First-principles data

According to DFT (r2SCAN), LiBa4AuO6 (#63) has a nearest-neighbour Li–O distance of 1.95 angstrom, a nearest-neighbour Au–O distance of 1.99 angstrom and a nearest-neighbour Ba–O distance of 2.61 angstrom.
According to r²SCAN+rVV10, Cs2LiSrCl5 (#36) has a nearest-neighbour Li–Cl distance of 2.27 angstrom, a nearest-neighbour Sr–Cl distance of 2.81 angstrom and a nearest-neighbour Cs–Cl distance of 3.33 angstrom.